Relaxed structures from a DFT study of the aqueous cleavage of the Si-N bond of Si(NHSiH3)(NH2)2-NH2 (a cluster model of silicon nitride) by H3PO4; 3 further explicit waters

They can include metastable forms and fragments. Learned potentials proposed many of the starting structures.

An intermediate (19 H, 4 N, 7 O, 1 P and 2 Si atoms, singlet), relaxed in B3LYP-D4 in a continuum of water:
33
pbc="F F F"
N -1.764 -0.524 1.012
Si -0.481 0.669 0.881
N -1.755 2.096 1.399
N 0.549 0.993 2.229
Si 1.622 -0.075 3.07
N -0.249 1.458 -0.67
O -0.294 -1.922 -1.74
P -1.565 -1.422 -2.421
O -2.743 -1.451 -1.341
O -1.363 0.127 -2.775
O -2.012 -2.137 -3.65
O 2.936 -0.077 -0.708
O 0.65 -0.726 0.328
O 2.101 -1.38 -2.927
H 1.58 -0.459 0.018
H -0.99 0.66 -1.995
H -2.153 1.941 2.332
H -2.549 2.167 0.753
H 0.4 1.878 2.713
H 2.88 -0.346 2.329
H 1.973 0.58 4.355
H 0.987 -1.387 3.358
H 0.266 -1.262 -0.458
H -0.534 2.433 -0.755
H -1.322 3.026 1.423
H -2.582 -0.265 1.563
H -1.449 -1.436 1.346
H 0.694 1.379 -1.052
H 3.702 -0.532 -0.326
H -2.436 -1.074 -0.446
H 2.76 -0.526 -1.578
H 1.201 -1.592 -2.57
H 1.94 -0.815 -3.698
